DFT results

* α-quartz SiO2(0001) with 9.7 geminal silanols per nm², Cl atom (bonded to In; one of 3 alike) of intact adsorbed InCl3, coverage 0.70 per nm²: r²SCAN ΔSCF on r²SCAN+rVV10 geometries (remark: not checked against measurements) chemical shift ΔE$_{b}$ of the chlorine 2p3/2 binding energy relative to chlorine bonded to indium in InCl$_{3}$ vapour -1.38 eV, initial-state contribution to the Cl 2p3/2 core-level shift relative to Cl bonded to In in gas-phase InCl$_{3}$ -0.69 eV, final-state relaxation contribution to the Cl 2p3/2 chemical shift from chlorine bonded to indium in the free InCl$_{3}$ molecule -0.69 eV
* hydroxylated m-HfO$_{2}$(001) slab with 7.6 bridge-bonded OH per nm² of surface, Cl atom (bonded to Hf; one of 2 alike) of intact adsorbed HfCl4, θ = 0.95 nm⁻²: PBEsol ΔSCF on r²SCAN+rVV10 geometries (remark: not checked against measurements; partly dissociated, with a bond stretched by over 18%) chemical shift ΔE$_{b}$ of the chlorine 2p3/2 binding energy relative to chlorine bonded to hafnium in HfCl$_{4}$ vapour -3.10 eV